AlGa$_{3}$InP$_{5}$ (Imm2, orthorhombic) was studied in optB88-vdW (remark: doubtful: it includes the strain energy of another functional's geometry), where its formation energy per atom equals -0.44 eV per atom.
LuYSbTe (C2/m, monoclinic) was studied in optB88-vdW (remark: doubtful: it includes the strain energy of another functional's geometry), where its formation energy per atom equals -1.23 eV per atom.